First-principles data

compound; system; method; strain normal to the (0001) plane [%]
xifengite (Fe5Si3); -1% (0001) biaxial strain; PBE; 0.563